{"formula": "tantalum vanadium selenide (TaVSe5)", "sg": "I4mm, No. 107", "case": "under 2 GPa pressure", "xc": "DFT-PBEsol", "ΔV/V_0 [%]": -4.356}
{"formula": "WTiS2Se2", "sg": "P3m1, No. 156", "case": "under 1.5 GPa pressure", "xc": "rev-vdW-DF2", "ΔV/V_0 [%]": -3.310}
{"formula": "Pb5C3Ge2", "sg": "R3m", "case": "at 2 GPa", "xc": "DFT-PBE", "ΔV/V_0 [%]": -4.361}
{"formula": "MoO2Se", "sg": "P4/mmm, No. 123", "case": "under 10 GPa pressure", "xc": "DFT-PBE", "ΔV/V_0 [%]": -6.334}
{"formula": "hafnium tungsten vanadium nitride (HfW2VN2)", "sg": "P4mm, No. 99", "case": "under 6 GPa pressure", "xc": "DFT (LDA)", "ΔV/V_0 [%]": -1.776}
{"formula": "ordered In0.5Al0.5N", "sg": "P3m1, No. 156", "case": "under 10 GPa pressure", "xc": "DFT-PBEsol", "ΔV/V_0 [%]": -5.380}
{"formula": "niobium molybdenum nitride (NbMoN2)", "sg": "P-6m2, No. 187", "case": "under 7.5 GPa pressure", "xc": "DFT-r2SCAN", "ΔV/V_0 [%]": -2.124}
{"formula": "ordered Mg0.5Zn0.5O", "sg": "P3m1, No. 156", "case": "under 6 GPa pressure", "xc": "DFT-PBEsol", "ΔV/V_0 [%]": -4.094}